Simulation summary

crystal & symmetry & theory & remark & ratio of bulk modulus to shear modulus & longitudinal wave speed c$_{L}$ [km s⁻¹] & shear wave velocity [km s⁻¹] & v$_{m}$ [km s⁻¹] & Debye temperature [K] & minimum lattice thermal conductivity κ$_{min}$ [W/m-K] \\
\hline
Ni6CuAl5 & Immm & r²SCAN & metallic, and in good metals electrons carry most of the heat & 2.70 & 6.37 & 3.17 & 3.56 & 468 & 1.4 \\
rhombohedral Ba$_{2}$RhCu & R3m, no. 160 & r²SCAN+rVV10 & metallic, and in good metals electrons carry most of the heat & 3.53 & 2.42 & 1.10 & 1.24 & 113 & 0.24 \\
Ba2MgAg2 & C2/m & r²SCAN & metallic, and in good metals electrons carry most of the heat & 2.42 & 2.69 & 1.39 & 1.56 & 144 & 0.29 \\
tetragonal YNi$_{4}$B$_{2}$ & P4$_{2}$/mnm, no. 136 & r²SCAN & metallic, and in good metals electrons carry most of the heat & 2.04 & 6.69 & 3.64 & 4.06 & 545 & 1.6 \\
hexagonal Au$_{2}$Ga$_{2}$Sb & P6$_{3}$/mmc, no. 194 & r²SCAN & metallic, and in good metals electrons carry most of the heat & 4.76 & 3.29 & 1.33 & 1.51 & 163 & 0.44 \\
Ba2LaSbO6 & Fm-3m & r²SCAN & - & 2.31 & 5.65 & 2.96 & 3.31 & 389 & 1.0 \\
orthorhombic ScNiIr & Imma, no. 74 & r²SCAN & metallic, and in good metals electrons carry most of the heat & 2.48 & 5.27 & 2.70 & 3.02 & 366 & 0.98 \\
triclinic Bi$_{17}$W$_{3}$O$_{34}$ & P1, no. 1 & r²SCAN+U & - & 1.78 & 3.16 & 1.79 & 1.99 & 234 & 0.59 \\
monoclinic Na$_{2}$Ni$_{2}$B$_{12}$O$_{21}$ & C2/c, no. 15 & r²SCAN+U & - & 1.41 & 6.51 & 3.93 & 4.34 & 604 & 1.7 \\
tetragonal ordered Hf$_{0.5}$Ti$_{0.5}$Au$_{2}$ & P4/mmm, no. 123 & r²SCAN & metallic, and in good metals electrons carry most of the heat & 3.51 & 3.75 & 1.70 & 1.92 & 220 & 0.59 \\
triclinic BiMnVO$_{5}$ & P$\bar{1}$, no. 2 & r²SCAN+U & - & 1.77 & 4.18 & 2.37 & 2.64 & 328 & 0.87 \\
m-Co$_{4}$Al$_{13}$ & C2/m, no. 12 & r²SCAN & metallic, and in good metals electrons carry most of the heat & 1.79 & 7.50 & 4.24 & 4.72 & 583 & 1.5 \\
monoclinic NiCo$_{2}$SiO$_{4}$ & Cm, no. 8 & r²SCAN+U & - & 3.82 & 5.91 & 2.60 & 2.94 & 390 & 1.2 \\
tetragonal VPd$_{6}$Cu & P4/mmm, no. 123 & r²SCAN & metallic, and in good metals electrons carry most of the heat & 2.81 & 4.96 & 2.44 & 2.74 & 336 & 0.93 \\
tetragonal ordered Rb$_{2}$Se$_{0.8}$S$_{0.2}$ & I4/m, no. 87 & r²SCAN+rVV10 & - & 2.52 & 2.83 & 1.44 & 1.62 & 139 & 0.27 \\
AgPdTe4 & C2/m & r²SCAN+rVV10 & metallic, and in good metals electrons carry most of the heat & 2.29 & 3.18 & 1.67 & 1.87 & 188 & 0.42 \\